Computed values

HSE06+SOC predicts that an atomically thin sheet of MoZnF6 (space group C2/m, #12) (1-layer) has an ionization potential of 7.81 eV.

HSE06 predicts that AlGaPd2Mg4 (space group P-6m2, #187) has a computed band gap Eg of 0.00 eV.

HSE06 predicts that the V_Rh⁰ defect in ZnRhSb (space group F-43m, #216) (24-site supercell, all Δμ = 0 relative to the elemental phases) (remark: doubtful: it includes the strain energy of another functional's geometry) has an E_f of 1.55 eV.

r2SCAN gives Al2Y3S6 (space group C2/m, #12) a density of 3.792 g cm⁻³, an average nearest-neighbor distance of 2.521 Å, a unit-cell edge length a of 6.353 Å, a lattice parameter b of 11.24 Å, a unit cell dimension c of 6.603 Å and a β (conventional cell) of 107.7 degrees.